Calculated properties

BiO₄Te (201̄) (Cc); r2SCAN+rVV10; surface energy per unit area 0.84 J m⁻²
Ba₂PdSr (010) (Pnma); r2SCAN; surface energy per unit area 0.34 J m⁻²
ScCuSi (P-62m), (20-21) surface; r2SCAN; surface energy per unit area 1.67 J m⁻²
MoN₂Ti (101) (Pnma); r2SCAN; surface energy per unit area 1.63 J m⁻²
PRuSc (101̄0) (P6̄2m); r2SCAN; surface energy per unit area 2.07 J m⁻²
Co5Ni4 (I4/mmm), (301) surface; r2SCAN; surface energy per unit area 2.27 J m⁻²
Sn7RuW8O32 (C2), (110) surface; r2SCAN; surface energy per unit area 0.42 J m⁻²
Ca₂Ge₂Pb (110) (P4/mbm); r2SCAN; surface energy per unit area 0.64 J m⁻²
ordered Hf₀.₈₇₅Ti₀.₁₂₅O₂ (113̄) (P1̄); r2SCAN; surface energy per unit area 1.21 J m⁻²
osmium digermanide (201̄) (C2/m); r2SCAN; surface energy per unit area 1.21 J m⁻²
GaGeTi (151) (Cmcm); r2SCAN; surface energy per unit area 1.27 J m⁻²
Pd₄Zr₃ (011̄2) (R3̄); r2SCAN+rVV10; surface energy per unit area 2.03 J m⁻²
Ti3N2 (Immm), (011) surface; r2SCAN; surface energy per unit area 2.39 J m⁻²
CSc₄Sn₂ (001) (I4/mmm); r2SCAN; surface energy per unit area 0.67 J m⁻²
AsCuHf₂ (101̄) (P2₁/m); r2SCAN+rVV10; surface energy per unit area 1.71 J m⁻²
IrMn₃Sc₂ (111̄) (C2/m); r2SCAN; surface energy per unit area 1.88 J m⁻²